Calculated properties

formula & case & method & remark & q(EF = E_VBM), a-Al2O3 [e] & defect charge state with the Fermi level at the conduction band edge of amorphous Al2O3 [e] \\
\hline
interstitial H near the interface of amorphous Al2O3 on amorphous SiO2 & 3.6 Å into the amorphous SiO2 from interface 1, bonded to 1 O at charge +1, bonded to 1 Si at charge -1 & TASK & one site in one model; shallow levels aren't counted; its depth differs with its charge & 1 & -1 \\